Computed values

At the r2SCAN+rVV10+SOC level, rutile RuO2 shows a density of states within about 0.4 eV of the Fermi level of 0.593 states/eV per atom.
According to r2SCAN+rVV10+SOC, Ba2Sn3S8 (C2/m) has a calculated widest gap near the Fermi level of 1.351 eV and a calculated gap between filled and empty levels of 1.351 eV.
According to HSE06, In3GaAl2P6 (Pm) has a calculated widest gap near the Fermi level of 2.204 eV and a calculated gap between filled and empty levels of 2.204 eV.
According to PBEsol, a (110) surface slab of Y3ScIn4 (thickness ≈ 10 Å) has a lattice constant a of 5.143 Å, a lattice constant b of 14.81 Å, a mean distance to the nearest neighbour of 3.137 Å and a height between the outermost atoms of 7.947 Å.
According to r2SCAN, Hg substituting for Ga in CuGaSn2O6 (R3) (1 in 4) has a lattice constant a of 5.374 Å, a lattice constant c of 13.94 Å, a mean distance from the doped site to its 6 nearest neighbours of 2.377 Å and a change in volume per atom of 2.353 %.
At the r2SCAN+D3(BJ) level, Nb4B2SnS (P-6m2) (remark: doubtful: the average over energy may be far from the value at the Fermi level itself, and can even change the other way) shows a density of states within about 0.4 eV of the Fermi level of 0.376 states/eV per atom.
At the r2SCAN level, As substituting for Si in SrRh2SiGe (Cmme) (1 in 6) shows a lattice constant a of 6.014 Å, a lattice constant b of 6.017 Å, a lattice constant c of 10.03 Å, a mean distance from the doped site to its 5 nearest neighbours of 2.512 Å and a change in volume per atom of 0.556 %.
According to r2SCAN, a Cu atom occupying a Ge lattice site (5-fold site) in orthorhombic CaGe2O5 (1 out of 8) has a substitution energy of 5.04 eV.